Simulation summary

Crystal, Space group, Case, Theory, Result, experimental value
Rh2CuAl, P4/mmm, -, r2SCAN, volumetric mass density 9.520 g/cm³; ⟨d_NN⟩ 2.560 Å; a-axis lattice constant 4.176 Å; lattice parameter c 2.964 Å; ⟨d⟩ from the Cu site to its 8 NNs 2.560 Å, -
monoclinic HgGaAsTe, "Cm, No. 8", -, r2SCAN, volumetric mass density 6.882 g/cm³; ⟨d_NN⟩ 2.576 Å; mean As–neighbor distance (4 nearest neighbors) 2.551 Å, -
Heusler TiCu2Al, -, uniaxial strain ∥ [110]: -1.5%, r2SCAN, volumetric mass density 6.302 g/cm³; ⟨d_NN⟩ 2.575 Å; minimum first-shell coordination distance d_min of Cu 2.574 Å; maximum distance from Cu to its first-shell neighbors 2.597 Å; average lateral strain 0.511 %, -
tetragonal Sr2CuZnO4, "P4/mmm, No. 123", -, r2SCAN, volumetric mass density 4.823 g/cm³; ⟨d_NN⟩ 2.004 Å; a-axis lattice constant 3.776 Å; lattice parameter c 8.889 Å; ⟨d⟩ from the Sr site to its 8 NNs 2.698 Å, -
monoclinic CsBeAs, "C2/m, No. 12", -, r2SCAN, volumetric mass density 4.101 g/cm³; ⟨d_NN⟩ 2.661 Å; a-axis lattice constant 14.15 Å; lattice constant b 3.876 Å; lattice parameter c 6.695 Å; cell angle beta (conventional cell) 107.0 degrees, -
cubic YAuZnIn, "F-43m, No. 216", -, r2SCAN, volumetric mass density 9.488 g/cm³; ⟨d_NN⟩ 2.981 Å; a-axis lattice constant 6.884 Å; ⟨d⟩ from the Y site to its 8 NNs 2.981 Å, -
double perovskite Sr2AlTaO6, "Fm-3m, No. 225", +2% isotropic strain within the (110) plane, r2SCAN, volumetric mass density 6.554 g/cm³; ⟨d_NN⟩ 2.098 Å; minimum first-shell coordination distance d_min of O 1.922 Å; maximum distance from O to its first-shell neighbors 2.003 Å; ε_⊥ (normal to the (110) plane) -1.145 %, -
rhombohedral Zn5CdO6, "R32, No. 155", -, r2SCAN, volumetric mass density 6.185 g/cm³; ⟨d_NN⟩ 1.988 Å; a-axis lattice constant 6.037 Å; lattice parameter c 13.66 Å; mean Cd–neighbor distance (5 nearest neighbors) 2.228 Å; mean Zn–neighbor distance (5 nearest neighbors) 2.099 Å, -
cubic PdPt3Al8, "Pm-3m, No. 221", -, r2SCAN, volumetric mass density 7.342 g/cm³; ⟨d_NN⟩ 2.553 Å; a-axis lattice constant 5.899 Å; mean Pd–neighbor distance (8 nearest neighbors) 2.560 Å; mean Pt–neighbor distance (8 nearest neighbors) 2.552 Å, -
rhombohedral TiInSeS, "R3m, No. 160", -, PBEsol, volumetric mass density 5.536 g/cm³; ⟨d_NN⟩ 2.628 Å; a-axis lattice constant 3.421 Å; lattice parameter c 24.30 Å; ⟨d⟩ from the Ti site to its 6 NNs 2.484 Å, -
tetragonal WPd2, "I4/mmm, No. 139", -, r2SCAN, volumetric mass density 14.57 g/cm³; ⟨d_NN⟩ 2.712 Å; a-axis lattice constant 3.300 Å; lattice parameter c 8.300 Å; ⟨d⟩ from the W site to its 10 NNs 2.724 Å, -
orthorhombic Ta3Nb2W, "Cmmm, No. 65", -, r2SCAN, volumetric mass density 14.35 g/cm³; ⟨d_NN⟩ 2.812 Å; a-axis lattice constant 4.641 Å; lattice constant b 13.95 Å; lattice parameter c 3.263 Å; mean Nb–neighbor distance (8 nearest neighbors) 2.852 Å, -
trigonal SnVS3Se, "P3m1, No. 156", -, r2SCAN+rVV10, volumetric mass density 4.504 g/cm³; ⟨d_NN⟩ 2.501 Å; a-axis lattice constant 3.539 Å; lattice parameter c 11.72 Å; ⟨d⟩ from the V site to its 6 NNs 2.427 Å, -
triclinic PtGe3S4Se2Te2, "P1, No. 1", -, rVV10, volumetric mass density 5.719 g/cm³; ⟨d_NN⟩ 2.528 Å; a-axis lattice constant 6.390 Å; lattice constant b 6.909 Å; lattice parameter c 7.377 Å; ⟨d⟩ from the Ge site to its 6 NNs 2.608 Å, -
H2AsPZrO6, P3m1, -, HSE06+D3, volumetric mass density 3.330 g/cm³; ⟨d_NN⟩ 1.578 Å; a-axis lattice constant 5.559 Å; mean P–neighbor distance (4 nearest neighbors) 1.487 Å; mean As–neighbor distance (4 nearest neighbors) 1.623 Å, -
triclinic In2AsPSe8, "P1, No. 1", -, rVV10, volumetric mass density 4.704 g/cm³; ⟨d_NN⟩ 2.398 Å; a-axis lattice constant 6.561 Å; lattice constant b 6.578 Å; lattice parameter c 8.200 Å; ⟨d⟩ from the In site to its 4 NNs 2.674 Å, -
monoclinic SrCd5Se6, "C2/m, No. 12", -, r2SCAN, volumetric mass density 6.411 g/cm³; ⟨d_NN⟩ 2.791 Å; a-axis lattice constant 7.083 Å; lattice constant b 12.29 Å; lattice parameter c 7.079 Å; cell angle beta (conventional cell) 109.2 degrees, -
Sn2Ge2Te5Se3, P1, -, PBEsol, volumetric mass density 5.449 g/cm³; ⟨d_NN⟩ 2.513 Å; a-axis lattice constant 5.909 Å; lattice constant b 5.982 Å; lattice parameter c 10.85 Å; mean Se–neighbor distance (2 nearest neighbors) 2.487 Å, -
tetragonal YAgO, "P4/nmm, No. 129", -, r2SCAN, volumetric mass density 6.399 g/cm³; ⟨d_NN⟩ 2.433 Å; a-axis lattice constant 3.841 Å; lattice parameter c 7.486 Å; ⟨d⟩ from the Y site to its 4 NNs 2.217 Å, -
monoclinic ordered MgS0.25Te0.75, "Cm, No. 8", -, r2SCAN, volumetric mass density 3.469 g/cm³; ⟨d_NN⟩ 2.628 Å; lattice constant b 4.426 Å; lattice parameter c 7.667 Å; cell angle beta (conventional cell) 100.3 degrees; ⟨d⟩ from the Mg site to its 4 NNs 2.716 Å, -
monoclinic Ge2O3, "P21/c, No. 14", -, r2SCAN, volumetric mass density 5.870 g/cm³; ⟨d_NN⟩ 1.895 Å; a-axis lattice constant 6.867 Å; lattice constant b 4.890 Å; lattice parameter c 7.137 Å; cell angle beta (conventional cell) 114.1 degrees, -
VSiC2, Pmn21, -, r2SCAN, volumetric mass density 3.921 g/cm³; ⟨d_NN⟩ 1.895 Å; a-axis lattice constant 3.095 Å; lattice constant b 6.387 Å; lattice parameter c 4.415 Å; ⟨d⟩ from the V site to its 4 NNs 1.961 Å, -
monoclinic Sr2SbSnP, "P21/m, No. 11", -, r2SCAN, volumetric mass density 4.397 g/cm³; ⟨d_NN⟩ 2.821 Å; a-axis lattice constant 7.120 Å; lattice constant b 4.461 Å; lattice parameter c 11.12 Å; cell angle beta (conventional cell) 107.2 degrees, -
tetragonal BaGa3Mg, "I4mm, No. 107", -, r2SCAN, volumetric mass density 5.111 g/cm³; ⟨d_NN⟩ 2.870 Å; a-axis lattice constant 4.578 Å; lattice parameter c 11.50 Å; ⟨d⟩ from the Mg site to its 5 NNs 2.764 Å, -
Li3AgSi2O6, P21, -, r2SCAN, volumetric mass density 3.546 g/cm³; ⟨d_NN⟩ 1.761 Å; a-axis lattice constant 6.282 Å; lattice constant b 4.336 Å; lattice parameter c 9.661 Å; cell angle beta (conventional cell) 91.47 degrees, -
rhombohedral RbOsF6, "R-3m, No. 166", -, HSE06, volumetric mass density 4.580 g/cm³; ⟨d_NN⟩ 2.024 Å; a-axis lattice constant 7.874 Å; lattice parameter c 7.894 Å, -
tetragonal PdIr7Si4, "I-42m, No. 121", -, PBEsol, volumetric mass density 14.79 g/cm³; ⟨d_NN⟩ 2.415 Å; a-axis lattice constant 5.598 Å; lattice parameter c 11.21 Å; mean radius of the first coordination shell around the iridium site 2.634 Å, -
monoclinic Ca3Mg3N4, "C2, No. 5", -, r2SCAN, volumetric mass density 2.739 g/cm³; ⟨d_NN⟩ 2.159 Å; a-axis lattice constant 9.997 Å; lattice constant b 5.841 Å; lattice parameter c 6.212 Å; cell angle beta (conventional cell) 123.6 degrees, -
trigonal BiGa2Al3As6, "P3m1, No. 156", -, r2SCAN, volumetric mass density 4.918 g/cm³; ⟨d_NN⟩ 2.488 Å; a-axis lattice constant 4.037 Å; lattice parameter c 21.02 Å; ⟨d⟩ from the Bi site to its 4 NNs 2.856 Å, -
tetragonal YRuSi, "P4/nmm, No. 129", -, r2SCAN, volumetric mass density 6.294 g/cm³; ⟨d_NN⟩ 2.603 Å; a-axis lattice constant 4.206 Å; lattice parameter c 6.505 Å; ⟨d⟩ from the Ru site to its 4 NNs 2.428 Å, -
NaSr2InI4Br2, P1, -, r2SCAN, volumetric mass density 3.836 g/cm³; ⟨d_NN⟩ 3.133 Å; a-axis lattice constant 8.035 Å; lattice constant b 8.213 Å; lattice parameter c 8.567 Å; mean Br–neighbor distance (4 nearest neighbors) 3.166 Å, -
hexagonal PbTe, "P63/mmc, No. 194", -, PBEsol, volumetric mass density 8.189 g/cm³; ⟨d_NN⟩ 3.242 Å; a-axis lattice constant 4.467 Å; lattice parameter c 7.856 Å; ⟨d⟩ from the Pb site to its 8 NNs 3.413 Å, "PbTe (cubic, Fm-3m): density = 8219 kg/m³, or 8.219 g/cm³ (300 K)"